First-principles data

| Formula | Space group | Case | Method | Remark | Result |
|---|---|---|---|---|---|
| Sr2ZrTaO6 | P-1 | - | TM | - | DOS within ~0.4 eV of EF 0.229 states/eV per atom |
| monoclinic Ba2V3O9 | #4 | substitutional phosphorus on the oxygen site (site 9 of 9), 1 of 18 replaced | GGA-PBEsol | - | total magnetic moment per cell 1 μ_B; largest atomic spin magnetic moment 0.597 μ_B |
| tetragonal FePtCu2 | #119 | substitutional silver on the platinum site, 1 of 8 replaced | GGA-PBEsol | - | ΔE_sub 1.3 eV |
| B1 cadmium monosulfide | - | substitutional tin on the sulfur site, 1 of 16 replaced | BLYP | doubtful | total magnetic moment per cell 1.927 μ_B; largest atomic spin magnetic moment 0.367 μ_B |
| trigonal LiYCu2P2 | #164 | - | HISS | - | calculated band gap 0.0 eV |
| Ti2Co3Ge | P63/mmc | (10-10) surface, 4.2 Å film | HSE | - | DOS within ~0.2 eV of EF 0.581 states/eV per atom |
| triclinic barium zinc diphosphate | #2 | substitutional lutetium on the barium site, 1 of 4 replaced | BLYP+D3 | doubtful: it includes the strain energy of another functional's geometry | ΔE_sub 2.8 eV |
| ScCo4Sb2 | P42/mnm | (100) surface, 10.9 Å film | GGA-PBEsol | - | work function Φ 4.6 eV |
| cinnabar-type mercury(II) telluride | - | substitutional cobalt on the mercury site, 8.33% Co-doped | GGA-PBEsol | - | cell parameter a 4.477 Å; c 10.11 Å; average distance from the dopant site to its 2 nearest neighbors 2.517 Å; change in average atomic volume -2.626 % |
| (100) tetragonal BeZnSn2As4 surface | #82 | 14.3 Å thick | GGA-PBEsol | - | electron affinity (EA) 4.0 eV |
| ScPd4Au5 | P-1 | - | GGA-PBEsol | - | DOS within ~0.2 eV of EF 0.322 states/eV per atom; isotropic shear modulus μ (Hill approximation) 51.92 GPa; Hill-averaged Young's modulus 141.8 GPa; ν (Hill average) 0.366; longitudinal wave velocity of the polycrystalline aggregate 4.038 km s⁻¹; shear sound speed (polycrystalline) 1.859 km s⁻¹ |
| orthorhombic LaPtAl | #62 | substitutional zinc on the platinum site, 1 of 8 replaced | r2SCAN+SOC | - | DOS within ~0.4 eV of EF 0.565 states/eV per atom |